Calculated properties

Cd2Mn3O8 (space group C2/m), (110) surface, 15.1 Å film by r2SCAN (remark: not the ground state) -> γ_surf 1.22 J m-2
ZrNiSi(001) surface (space group I4/mmm), 12.9 Å film by PBEsol -> γ_surf 1.96 J m-2
Y5NiAu4(110) surface (space group P4/mmm), 5.0 Å film by LDA (remark: doubtful: it includes the strain energy of another functional's geometry) -> γ_surf 1.37 J m-2
Ba2PbF6(001) surface (space group Immm), 6.4 Å film by PBEsol -> γ_surf 0.48 J m-2
IrAsTe(010) surface (space group Pca2_1), 18.5 Å film by r2SCAN -> γ_surf 0.91 J m-2
ordered PbS0.75Se0.25(100) surface (space group P2_1/m), 7.9 Å film by MS0 (remark: doubtful: it includes the strain energy of another functional's geometry) -> γ_surf 0.34 J m-2
BaCu2Si (space group P63/mmc), (10-10) surface, 10.7 Å film by r2SCAN -> γ_surf 1.09 J m-2
Nb5VW4(101) surface (space group P4/mmm), 9.4 Å film by r²SCAN+rVV10 -> γ_surf 3.62 J m-2
Sc3C (space group R-3m), (11-20) surface, 9.8 Å film by optB88-vdW (remark: doubtful: it includes the strain energy of another functional's geometry) -> γ_surf 1.55 J m-2
Sr2GeO4 (space group P21/m), (100) surface, 10.8 Å film by PBEsol -> γ_surf 0.62 J m-2
YZr5Zn6(001) surface (space group Immm), 21.2 Å film by HISS (remark: doubtful: it includes the strain energy of another functional's geometry) -> γ_surf 1.92 J m-2
CsZnInP2(010) surface (space group C2/m), 8.3 Å film by HSE06 -> γ_surf 0.46 J m-2